Q: What does linear response in r2SCAN give for WH2 [Fm-3m]?
A: The λ is 1.29.

Task: estimate the linear response in PBEsol result for CaBeGe [P-6m2].
Answer: λ 0.40

Task: estimate the linear response in PBEsol result for L10 TiGa.
Answer: λ 0.35